Task: estimate the r2SCAN+rVV10 result for YHF (space group R-3m).
Answer: width of the clear window above the lowest plasmon 2.70 eV, width of the hyperbolic range of photon energy 0.00 eV, chroma C* 8, lightness L* 72, redness a* -8 and yellowness b* -1

Task: estimate the r2SCAN+rVV10 result for Li₄NaSb₄ (space group Immm).
Answer: width of the clear window above the lowest plasmon 0.00 eV, width of the hyperbolic range of photon energy 2.25 eV, chroma C* 5, lightness L* 81, redness a* 2 and yellowness b* -4

Q: What does r²SCAN give for LiMoO₃ (space group R3c)?
A: The width of the clear window above the lowest plasmon is 1.20 eV, the width of the hyperbolic range of photon energy is 0.01 eV, the chroma C* is 42, the lightness L* is 41, the redness a* is 41 and the yellowness b* is 7.

Q: What does r2SCAN+rVV10 give for HgS₂Ta (space group P6₃/mmc)?
A: The width of the clear window above the lowest plasmon is 0.55 eV, the width of the hyperbolic range of photon energy is 0.66 eV, the chroma C* is 7, the lightness L* is 66, the redness a* is -1 and the yellowness b* is 7.

Q: What does r2SCAN+rVV10 give for Sr2AcCu3O6 (space group C2/m)?
A: The width of the clear window above the lowest plasmon is 0.32 eV, the width of the hyperbolic range of photon energy is 1.44 eV, the chroma C* is 18, the lightness L* is 40, the redness a* is 11 and the yellowness b* is -14.

Task: estimate the r²SCAN result for thorium(II) chloride (space group P3̄m1).
Answer: width of the clear window above the lowest plasmon 0.00 eV, width of the hyperbolic range of photon energy 1.44 eV, chroma C* 40, lightness L* 70, redness a* 8 and yellowness b* 39

Task: estimate the r²SCAN result for rutile niobium(IV) oxide.
Answer: width of the clear window above the lowest plasmon 0.72 eV, width of the hyperbolic range of photon energy 1.36 eV, chroma C* 4, lightness L* 65, redness a* 0.00 and yellowness b* 4

Task: estimate the r2SCAN+rVV10 result for yttrium monoiodide (space group R3̄m).
Answer: width of the clear window above the lowest plasmon 0.35 eV, width of the hyperbolic range of photon energy 0.04 eV, chroma C* 4, lightness L* 63, redness a* -4 and yellowness b* 2

Task: estimate the r2SCAN+rVV10 result for Ba₃N₄ (space group C2).
Answer: width of the clear window above the lowest plasmon 0.00 eV, width of the hyperbolic range of photon energy 1.44 eV, chroma C* 16, lightness L* 71, redness a* 0.00 and yellowness b* 16

Q: What does r²SCAN give for Ba₂O₆TeTl (space group I4/m)?
A: The width of the clear window above the lowest plasmon is 0.75 eV, the width of the hyperbolic range of photon energy is 0.00 eV, the chroma C* is 10, the lightness L* is 48, the redness a* is 0.00 and the yellowness b* is 10.

Q: What does r²SCAN give for PdAu2Al6 (space group Immm)?
A: The width of the clear window above the lowest plasmon is 0.00 eV, the width of the hyperbolic range of photon energy is 0.00 eV, the chroma C* is 51, the lightness L* is 84, the redness a* is 14 and the yellowness b* is 49.

Q: What does r2SCAN+rVV10 give for Na6SeI (space group Amm2)?
A: The width of the clear window above the lowest plasmon is 1.07 eV, the width of the hyperbolic range of photon energy is 1.15 eV, the chroma C* is 20, the lightness L* is 63, the redness a* is 1 and the yellowness b* is 20.

Q: What does r2SCAN+rVV10 give for In₇N₅ (space group P3m1)?
A: The width of the clear window above the lowest plasmon is 0.00 eV, the width of the hyperbolic range of photon energy is 0.22 eV, the chroma C* is 13, the lightness L* is 62, the redness a* is -7 and the yellowness b* is -11.

Task: estimate the r²SCAN result for Cu₈Li₁₅Si₈ (space group R3̄m).
Answer: width of the clear window above the lowest plasmon 0.21 eV, width of the hyperbolic range of photon energy 0.00 eV, chroma C* 57, lightness L* 64, redness a* 54 and yellowness b* 17

Q: What does r2SCAN+rVV10 give for AgBiNa₂ (space group P4/mmm)?
A: The width of the clear window above the lowest plasmon is 0.00 eV, the width of the hyperbolic range of photon energy is 0.72 eV, the chroma C* is 3, the lightness L* is 90, the redness a* is -2 and the yellowness b* is -3.

Task: estimate the r²SCAN result for Al₄AuPt (space group R3̄m).
Answer: width of the clear window above the lowest plasmon 0.00 eV, width of the hyperbolic range of photon energy 0.00 eV, chroma C* 54, lightness L* 91, redness a* -10 and yellowness b* 53